DFT results

LAK run on rhombohedral AlFe4Hf3 (R-3m, rhombohedral) finished: calculated band-gap energy = 0.0 eV